Q: What does GGA-PBEsol give for chlorine replacing selenium paired with chlorine replacing selenium in 2H-WSe<sub>2</sub> (2H polytype, at the measured lattice, charge 0, D3h symmetry) (remark: the structure may be metastable in r2SCAN)?
A: The ⟨d(Cl–W)⟩ over 3 neighbours of the defect's second Cl atom is 2.501 angstrom and the mean Cl–W distance (one Cl of the defect pair to 3 W neighbours) is 2.500 angstrom.